Calculated properties

formula; symmetry; system; theory; result
Sr2HfSnO6; C2/m; at 8 GPa; GGA-PBEsol; "maximum first-shell bond length around oxygen 2.035 angstrom; volume change -4.364 %"
brookite titanium dioxide; Pbca, orthorhombic; (001) in-plane biaxial strain of -0.5%; GGA-PBEsol; maximum first-shell bond length around oxygen 2.058 angstrom